First-principles data

Within r2SCAN with a full core hole, an O atom (neighbours Ga at 1.84 Å (which has 4 O), In at 2.08 Å (5 O), In at 2.13 Å (5 O)) in amorphous InGaZnO4 of low density (4.75 g/cm³) (defect-free, quenched sample 4, 1 eV broadening, energy scale calibrated to ZnO's measured peak) (remark: not checked against measurements; a learned potential made the glass) is found to have a peak cross-section of the O K-edge absorption (1st of 3 peaks) of 0.90 Mb, a peak cross-section of the O K-edge absorption (2nd of 3 peaks) of 0.83 Mb and a peak cross-section of the O K-edge absorption (3rd of 3 peaks) of 0.39 Mb.